Simulation summary

[r2SCAN+rVV10] In2Sn2S5 in C2/m: me* (DOS) = 0.64 m0, 300 K effective density of conduction-band states NC = 1.3e+19 cm^-3, energy offset of the second conduction band from the first = 0.34 eV, effective mass (holes) = 0.88 m0, DOS effective mass m*_DOS (holes) = 1.3 m0, effective density of states for holes at T = 300 K = 3.5e+19 cm^-3